r2SCAN+rVV10 run on Si(100)-(2×1), with one H on each dimer atom, etch step (*Si)2(*SiH)SiH + HCl(g) → (*Si)2SiHCl + *SiH2 (HCl breaking the Si-Si dimer bond; biaxially strained by +2%), 1.23 nm² cell finished: zero-point energy term ΔZPE in the reaction barrier from the adsorbed state = -0.04 eV, ZPE(TS) − ZPE(separated reactants) = -0.02 eV, zero-point energy correction to the adsorption energy prior to reaction = 0.01 eV, vibrational zero-point correction to the product energy with respect to the infinitely separated reactants = 0.07 eV